First-principles data

1. amorphous indium gallium zinc oxide (In:Ga:Zn = 3:2:1 in atomic ratio) with interstitial hydrogen, 174-atom supercell, sample 2: DD-PBE0 + transition-state theory with r2SCAN prefactors (remark: a learned potential made the glass; the activation energy is too high, to judge by measurements) log D (base 10, D in cm²/s) for the +1 charge state at 100 °C -15.5, log D (base 10, D in cm²/s) for the +1 charge state at 200 °C -12.6, log D (base 10, D in cm²/s) for the +1 charge state at 300 °C -10.7, log D (base 10, D in cm²/s) for the +1 charge state at 400 °C -9.4
2. initially bare α-Al2O3(0001), after adsorbing 2.9 HBr per nm², 1.37 nm² cell: r2SCAN+rVV10 (remark: from a provisional projection) pre-modification mean ICOHP of the back bonds to O that survive, at surface Al that becomes bonded to 1 added Br -6.94 eV, average Al-O back-bond ICOHP after surface modification (unbroken bonds, surface Al with 1 added Br) -5.56 eV
3. dissociative electron ionisation of an isolated GaH₂I molecule into GaH₂⁺, atomic iodine and 2 outgoing electrons: r2SCAN-D4//ωB97X-D3(BJ) (remark: not checked against measurements) thermodynamic energy threshold E_thr at 0 K 10.44 eV
4. BH₃(NH₃) → BH₃ + NH₃ (gas phase): PBE0-D3(BJ)//ωB97X-D3(BJ) (remark: not checked against measurements) bond dissociation energy at 0 K 1.28 eV